Simulation summary

finite-field PBEsol predicts that those unreacted N-H bonds that were held in place (8 per cell) around the step O-H* + SiMe3(NMe2) → O-SiMe3* + HNMe2 on β-Si3N4(0001) with OH and NH coverages of 6.0 and 6.0 nm⁻² (computational cell 1.5 nm² in area) (remark: not checked against measurements; each bond is taken as a local mode) has a summed infrared intensity of their stretches (before the step, field normal to the surface) of 105 km/mol.

finite-field PBEsol predicts that those unreacted Si-H bonds that were held in place (2 per cell) around the step O-H* + MoO2Cl2 → O-MoO2Cl* + HCl on Si(100)-(2×1), with one OH and one H on each dimer, and every OH on the same side of the row (1.2 nm² cell) (remark: not checked against measurements; each bond is taken as a local mode) has a summed infrared intensity of their stretches (before the step, field normal to the surface) of 28 km/mol.

finite-field PBEsol predicts that those unreacted O-H bonds that were held in place (1 per cell) around the step N-H* + MoO2Cl2 → N-MoO2Cl* + HCl on aminated monoclinic HfO2(001) covered with bridging NH2 (3.8 per nm²) and bridging OH (3.8 per nm²) (computational cell 1.1 nm² in area) (remark: not checked against measurements; each bond is taken as a local mode) has a summed infrared intensity of their stretches (before the step, field normal to the surface) of 1 km/mol.